First-principles data

## rhombohedral Cd5Mg3Se6Te2 in R3m
DFT-r2SCAN results
m_e*: 0.14 m0

## trigonal Se8SnTa2V in P3m1
DFT (LDA) results
DOS within ~0.4 eV of E_F: 0.548 states/eV per atom
spin polarisation in the vicinity of the Fermi level: 22.17 %
largest single-site spin moment (m_max): 1.089 μ_B

## triclinic Fe3HfSb2Ti in P1
DFT-r2SCAN results
harmonic mean of the directional hole effective masses: 0.595 m0
energy relative to the R3m ordering: 20.98 meV/atom

## monoclinic Cs4O4Rh in C2/m
DFT-PBEsol results
remark: doubtful
m_e*: 2.86 m0

## hexagonal InPt2 in P63/mmc, under 15 GPa pressure
WC results
DOS within ~0.2 eV of E_F: 0.295 states/eV per atom

## tetragonal Mo5NbW4 in P4/mmm
DFT (LDA) results
theoretical energy gap: 0.00 eV

## trigonal Fr2I3K in P-3m1, ordered P3m1 structure with 33% unlike-atom pairs
DFT-r2SCAN results
volume: 55.9 Å3/atom

## rhombohedral HfI2O in R3m
rev-vdW-DF2 results
elastic modulus C33: 40.05 GPa
elastic modulus C44: 8.16 GPa
ν_H: 0.300

## orthorhombic CaO3Pt in Cmcm, shear strain of +2.25% between the [100] and [010] directions
TASK results
theoretical energy gap: 1.71 eV

## rhombohedral CdHfO3 in R3c, ordered R3 structure with 100% unlike-atom pairs
DFT-HSE06 results
D_calc: 8.878 g/cm^3
average nearest-neighbor distance: 2.084 Å

## Ti4AlSn in P-6m2
LAK results
DOS within ~0.2 eV of E_F: 0.857 states/eV per atom

## orthorhombic NbPt in Pnma, at the lattice parameters of NbCo
PET-OMat-S (machine-learned potential) results
G_H: 122.8 GPa
aggregate Young's modulus Y (VRH): 338.6 GPa
ν_H: 0.378
speed of sound (longitudinal, polycrystalline): 6.121 km s⁻¹
v_t (polycrystal): 2.709 km s⁻¹
Θ_D (elastic): 375.2 K